| Formula | Space group | Functional | Result |
|---|---|---|---|
| C9H9NO3S | P-1, No. 2 | r2SCAN+rVV10 | conduction-band density-of-states effective mass 7.3 m_e; effective DOS Nc (T = 300 K) 5e+20 per cm³; spacing of the two lowest CBs 0.45 eV; effective hole mass 13 m_e; hole density-of-states effective mass 10 m_e; effective density of states for holes at T = 300 K 8.3e+20 per cm³ |
| Cs2PbMgBr6 | Fm-3m, No. 225 | r2SCAN+rVV10 | conduction-band density-of-states effective mass 0.95 m_e; effective DOS Nc (T = 300 K) 2.3e+19 per cm³; spacing of the two lowest CBs 1.43 eV; effective hole mass 1.5 m_e; hole density-of-states effective mass 6.2 m_e; effective density of states for holes at T = 300 K 3.9e+20 per cm³ |
| CsNaTc2O8 | R-3m, No. 166 | r²SCAN | conduction-band density-of-states effective mass 11 m_e; effective DOS Nc (T = 300 K) 8.9e+20 per cm³; spacing of the two lowest CBs 0.00 eV; effective hole mass 6.4 m_e; hole density-of-states effective mass 12 m_e; effective density of states for holes at T = 300 K 1e+21 per cm³ |
| C28H36N2O4S2 | P-1, No. 2 | r2SCAN+rVV10 | conduction-band density-of-states effective mass 3.4 m_e; effective DOS Nc (T = 300 K) 1.5e+20 per cm³; spacing of the two lowest CBs 0.66 eV; effective hole mass 4.2 m_e; hole density-of-states effective mass 3.9 m_e; effective density of states for holes at T = 300 K 1.9e+20 per cm³ |
| Bi4MgO9 | P2/c, No. 13 | r²SCAN | conduction-band density-of-states effective mass 0.97 m_e; effective DOS Nc (T = 300 K) 2.4e+19 per cm³; spacing of the two lowest CBs 0.74 eV; effective hole mass 2.7 m_e; hole density-of-states effective mass 2.8 m_e; effective density of states for holes at T = 300 K 1.2e+20 per cm³ |
| K2NaNbO4 | I-4 | r²SCAN | conduction-band density-of-states effective mass 0.69 m_e; effective DOS Nc (T = 300 K) 1.4e+19 per cm³; spacing of the two lowest CBs 1.40 eV; effective hole mass 17 m_e; hole density-of-states effective mass 29 m_e; effective density of states for holes at T = 300 K 4e+21 per cm³ |
| Tl2CdFeCl6 | P4mm, No. 99 | r2SCAN+U+rVV10 | conduction-band density-of-states effective mass 0.35 m_e; effective DOS Nc (T = 300 K) 5.3e+18 per cm³; energy distance to the next-lowest conduction band with the same spin orientation 0.66 eV; effective hole mass 15 m_e; hole density-of-states effective mass 7.3 m_e; effective density of states for holes at T = 300 K 4.9e+20 per cm³ |
| Mg3In2S6 | R3, No. 146 | r2SCAN+rVV10 | conduction-band density-of-states effective mass 0.29 m_e; effective DOS Nc (T = 300 K) 3.8e+18 per cm³; spacing of the two lowest CBs 1.77 eV; effective hole mass 1.8 m_e; hole density-of-states effective mass 2.8 m_e; effective density of states for holes at T = 300 K 1.2e+20 per cm³ |
| Ba2Sr2CaTi5O15 | Pm, No. 6 | r²SCAN | conduction-band density-of-states effective mass 1.3 m_e; effective DOS Nc (T = 300 K) 3.9e+19 per cm³; spacing of the two lowest CBs 0.27 eV; effective hole mass 1.6 m_e; hole density-of-states effective mass 2.7 m_e; effective density of states for holes at T = 300 K 1.1e+20 per cm³ |
| orthorhombic Sb2Se3 | Pnma | r2SCAN+rVV10 | conduction-band density-of-states effective mass 0.21 m_e; effective DOS Nc (T = 300 K) 2.4e+18 per cm³; spacing of the two lowest CBs 0.47 eV; effective hole mass 1.2 m_e; hole density-of-states effective mass 2.0 m_e; effective density of states for holes at T = 300 K 7.1e+19 per cm³ |
| AgCuScF6 | C2/c, No. 15 | r²SCAN | conduction-band density-of-states effective mass 27 m_e; effective DOS Nc (T = 300 K) 3.5e+21 per cm³; energy distance to the next-lowest conduction band with the same spin orientation 2.15 eV; effective hole mass 16 m_e; hole density-of-states effective mass 14 m_e; effective density of states for holes at T = 300 K 1.2e+21 per cm³ |
| AcH2I | P-3m1, No. 164 | r2SCAN+rVV10 | conduction-band density-of-states effective mass 1.3 m_e; effective DOS Nc (T = 300 K) 3.8e+19 per cm³; spacing of the two lowest CBs 1.52 eV; effective hole mass 1.7 m_e; hole density-of-states effective mass 2.5 m_e; effective density of states for holes at T = 300 K 1e+20 per cm³ |
| SrB2O2(OH)4 | C2/c, No. 15 | r²SCAN | conduction-band density-of-states effective mass 0.55 m_e; effective DOS Nc (T = 300 K) 1e+19 per cm³; spacing of the two lowest CBs 1.58 eV; effective hole mass 4.2 m_e; hole density-of-states effective mass 7.8 m_e; effective density of states for holes at T = 300 K 5.5e+20 per cm³ |
| AgPaVS4 | Imma, No. 74 | r²SCAN | conduction-band density-of-states effective mass 3.9 m_e; effective DOS Nc (T = 300 K) 1.9e+20 per cm³; energy distance to the next-lowest conduction band with the same spin orientation 0.03 eV; effective hole mass 2.8 m_e; hole density-of-states effective mass 3.3 m_e; effective density of states for holes at T = 300 K 1.5e+20 per cm³ |
| Li2TlCrF8 | Cmmm | r2SCAN+U | conduction-band density-of-states effective mass 0.54 m_e; effective DOS Nc (T = 300 K) 1e+19 per cm³; energy distance to the next-lowest conduction band with the same spin orientation 2.76 eV; opposite-spin CB edge relative to the overall CB minimum 0.16 eV; effective hole mass 22 m_e; hole density-of-states effective mass 11 m_e |
| Mn5(AsO4)3Cl | P6_3/m, No. 176 | r2SCAN+U | conduction-band density-of-states effective mass 0.39 m_e; effective DOS Nc (T = 300 K) 6e+18 per cm³; energy distance to the next-lowest conduction band with the same spin orientation 1.76 eV; effective hole mass 1.3 m_e; hole density-of-states effective mass 5.6 m_e; effective density of states for holes at T = 300 K 3.3e+20 per cm³ |